[r²SCAN+U] NiSi2O5 in P1: E_f = -2.60 eV atom⁻¹
[r2SCAN meta-GGA] TbH₃ in No. 198: E_f = -0.66 eV atom⁻¹
[r2SCAN meta-GGA] Al₅Be₁₁Co₁₀ in No. 123: E_f = -0.30 eV atom⁻¹
[r²SCAN+U+rVV10] VN2O7 in P21/c: E_f = -0.96 eV atom⁻¹
[r2SCAN meta-GGA] CoSr₂TeSe₅ in No. 4: E_f = -1.11 eV atom⁻¹
[r2SCAN meta-GGA] GaZnNi₃MnBaGeAs in No. 129: E_f = -0.51 eV atom⁻¹
[r2SCAN meta-GGA] GeN in No. 148: E_f = 0.01 eV atom⁻¹
[r2SCAN meta-GGA] V4Si in I4/m: E_f = -0.28 eV atom⁻¹
[r2SCAN meta-GGA] InY₄N₅ in No. 87: E_f = -1.54 eV atom⁻¹
[r²SCAN+rVV10] ScCsO₂ in No. 122: E_f = -2.97 eV atom⁻¹
[r2SCAN meta-GGA] Ta₂Hf₂MgC₂ in No. 164: E_f = -0.59 eV atom⁻¹
[r²SCAN+rVV10] Bi₄As₂S₃ in No. 62: E_f = -0.24 eV atom⁻¹
[r2SCAN meta-GGA] In2HfGeTe6 in P3: E_f = -0.52 eV atom⁻¹
[r²SCAN+rVV10] Ir2SiO7 in C2/c: E_f = -1.40 eV atom⁻¹
[r²SCAN+rVV10] Au₃Ba₄Ra₂Sb₃ in No. 164: E_f = -1.06 eV atom⁻¹
[r2SCAN meta-GGA] Co₃FeY₂Lu₂C₄ in No. 115: E_f = -0.36 eV atom⁻¹